r²SCAN run on hexagonal MnCrP (P6̄2m, #189) finished: volume-specific absorption cross-section σ_abs/V of a small sphere in H₂O (400–700 nm) = 15 μm²/μm³, volume-specific absorption cross-section σ_abs/V of a small sphere in H₂O (700–1350 nm) = 4.6 μm²/μm³
r2SCAN+U+rVV10 run on monoclinic cobalt(II) tetrachloroaluminate (CoAl₂Cl₈) (C2/c, #15) finished: elastic stiffness constant C46 = -3.4 GPa
r²SCAN run on TbYO2Te (P21/m) finished: tellurium 5s occupation number per atom = 1.7, occupied Te 5s band centre relative to the VBM = -10.42 eV, tellurium 5p occupation number per atom = 4.8, occupied Te 5p band centre relative to the VBM = -1.86 eV
r²SCAN run on orthorhombic TiHf₃C₄ (Cmmm, #65) finished: real part of the relative permittivity at 633 nm = 4.1, ε″(633 nm) = 15
HSE06 run on tetragonal RhCuSr₂O₆ (I4/m, #87) finished: computed band gap in one spin channel = 3.27 eV
r2SCAN+U run on monoclinic Co₂V₂O₁₁Se₂ (P2₁/m, #11) finished: elastic stiffness constant C44 = 45.0 GPa, elastic stiffness constant C55 = 33.5 GPa, elastic stiffness constant C66 = 43.2 GPa, elastic stiffness constant C15 = 1.9 GPa, elastic stiffness constant C25 = 9.6 GPa, elastic stiffness constant C35 = -3.0 GPa
HSE06 run on orthorhombic chromium oxybromide (CrOBr) (Pmmn, #59) finished: computed band gap = 2.77 eV
r2SCAN+rVV10 run on orthorhombic InLiK₂As₂ (Cmce, #64) finished: Li-site Vzz = -0.021 ×10²¹ V/m², asymmetry parameter η of the Li EFG tensor = 0.47, absolute value of eQV_zz/h at the lithium nucleus = 0.020 MHz, position of the highest-frequency peak in the lithium NQR spectrum = 0.011 MHz, In-site Vzz = -0.97 ×10²¹ V/m², asymmetry parameter η of the In EFG tensor = 0.16
r²SCAN run on monoclinic Sc₆SbAs₂P₃ (C2/m, #12) finished: shear modulus of elasticity = 59.1 GPa, elastic modulus = 146 GPa, Poisson's ratio ν = 0.24, mass density = 4.30 g/cm³, hydrostatic bulk modulus = 92.3 GPa, universal anisotropy index A^U = 0.44
r2SCAN with spin–orbit coupling run on triclinic C₁₁H₆ClMnO₄S (P1̄, #2) finished: hole-band spin splitting = 0.00 meV, valence-band spin-splitting coefficient α = 0.00 eV Å, conduction-band spin splitting = 0.00 meV, linear spin-splitting coefficient of the conduction band = 0.00 eV Å
r²SCAN run on tetragonal Al₄IrEuSi₂ (P4/mmm, #123) finished: interband ε2 at 0.5 eV = 49, interband ε2 at 0.75 eV = 30, interband ε2 at 1 eV = 25, interband ε2 at 1.25 eV = 23, interband ε2 at 1.5 eV = 25, interband ε2 at 2 eV = 18
r²SCAN run on rhombohedral Mg₃La₆N (R3̄m, #166) finished: lanthanum 5d occupation number per atom = 2.4, DOS-weighted average of E − EF over occupied La 5d states = -1.21 eV, lanthanum 4f occupation number per atom = 0.1, DOS-weighted average of E − EF over occupied La 4f states = -1.22 eV, nitrogen 2p occupation number per atom = 3.8, DOS-weighted average of E − EF over occupied N 2p states = -3.53 eV